Computed values

optPBE-vdW predicts that rhombohedral Zn2SbV3O8 in R-3m (remark: not the ground state) has a magnetic moment of 0.43 μB/atom.

SOGGA11 predicts that tetragonal Pd9Ni2Te in P4/mmm has a magnetic moment of 0.22 μB/atom.